Ti₂NbVSe₈ in Pmmm was studied in GGA-PBEsol (remark: doubtful: it includes the strain energy of another functional's geometry), where its enthalpy of formation equals -0.79 eV atom⁻¹.

BaSrZr₂S₆ in P6̄m2 was studied in GGA-PBEsol, where its enthalpy of formation equals -1.75 eV atom⁻¹.

Within GGA-PBEsol, Ag₃CuNi₂Sn₂ in Pm is found to have an enthalpy of formation of -0.02 eV atom⁻¹.

Within r²SCAN, Pd5CoGe3 in Amm2 is found to have an enthalpy of formation of -0.40 eV atom⁻¹.